Computed values

Formula & Symmetry & Method & Calculated band gap [eV] \\
\hline
C4 Ge1 Sn3 & Amm2, no. 38 & HSE & 2.18 \\